First-principles data

crystal & symmetry & case & method & result \\
\hline
Sr$_2$TiSnO$_6$ & Fm$\bar{3}$m & +1% biaxial strain parallel to (110) & PBE0 & calculated lowest direct bandgap 5.351 eV \\
OsPt2Ni & P4/mmm & - & DFT-PBE & average DOS within approximately ±0.2 eV of the Fermi level 1.271 states/eV per atom \\